hexagonal Hf2SiC(10-11) surface (P6_3/mmc, no. 194) by r²SCAN -> specific surface energy 2.09 J m-2
AgAlSiSe4 (I-4), (100) surface by r2SCAN+rVV10 -> specific surface energy 0.78 J m-2